First-principles data

[r2SCAN+rVV10] H:Si(001)-2×1, band of the antisymmetric B-H stretch of BH2 bonded to Ge and Si (one mode per cell) at the reacting site after the step BH3(g) + H* → BH2* + H2(g) (at a surface Ge atom next to Si), A_cell = 2.4 nm² (remark: not checked against measurements; this method's intensities are noisy on Si and Ge, and weak ones by twofold or more; the product may have lower forms): infrared intensity (per cell, field normal to the surface) = 9.0 km/mol
[PBEsol] AlN(0001), with three F for every four top Al atoms, band of the Al-F stretch of F bonded to Al (3 modes per cell), A_cell = 1.0 nm² (remark: not checked against measurements; the slab has an unscreened polarization field): infrared intensity (per cell, field normal to the surface) = 130 km/mol
[PBEsol] β-Si3N4(0001) with 6.0 NH2 and 6.0 NH per nm², band of the antisymmetric C-H stretch of CH3 bonded to C (6 modes per cell) at the reacting site after the step N-H* + Hf(NEtMe)4 → N-Hf(NEtMe)3* + HNEtMe, 1.5 nm² cell (remark: not checked against measurements; the product may have lower forms): infrared intensity (per cell, field normal to the surface) = 22 km/mol
[PBEsol] α-cristobalite SiO2(101) with 4.9 NH2 per nm², band of the antisymmetric Si-C stretch of CH3 bonded to Si (mixed with the rock of CH3 bonded to Si; symmetric Si-N stretch of NH bonded to two Si; the higher in wavenumber of 2 such; one mode per cell) at the reacting site after the step N-H* + SiMe3(NMe2) → N-SiMe3* + HNMe2, 1.6 nm² cell (remark: not checked against measurements; one of several forms of this termination; the product may have lower forms): infrared intensity (per cell, field normal to the surface) = 0.1 km/mol
[rev-vdW-DF2] bare ruthenium (0001) substrate, band of the up-and-down vibration of H bonded to three Ru (one mode per cell) at the reacting site before the step Cl* + H* → HCl (earlier: HCl dissociates at a bond to H), A_cell = 1.0 nm² (remark: not checked against measurements): infrared intensity (per cell, field normal to the surface) = 0.3 km/mol
[r2SCAN+rVV10] (001) facet of monoclinic HfO2 hydroxylated to 7.6 bridging OH sites per nm², band of the rock of CH3 bonded to Si (the highest in wavenumber of 3 such; 3 modes per cell) at the reacting site after the step O-H* + SiMe3(NMe2) → O-SiMe3* + HNMe2, A_cell = 1.1 nm² (remark: not checked against measurements; the product may have lower forms): infrared intensity (per cell, field normal to the surface) = 9.8 km/mol
[PBEsol] hydroxylated α-Al2O3(0001), with 15.3 bridging OH per nm², band of the umbrella of CH3 bonded to C (2 modes per cell) at the reacting site after the step O-H* + Hf(MeCp)2Me(OMe) → O-Hf(MeCp)2(OMe)* + CH4, 1.4 nm² cell (remark: not checked against measurements; the product may have lower forms; rough, from few k-points): infrared intensity (per cell, summed over both in-plane directions) = 1.5 km/mol
[rev-vdW-DF2] 4H-SiC(11-20) surface with all other sites capped by H, band of the bend of SiH bonded to three C (the highest in wavenumber of 3 such; one mode per cell) at the reacting site after the step SiH4(g) → SiH3* + H* (at two bonded surface atoms (bare Si and bare C)), A_cell = 1.1 nm² (remark: not checked against measurements; the product may have lower forms): infrared intensity (per cell, field normal to the surface) = 61 km/mol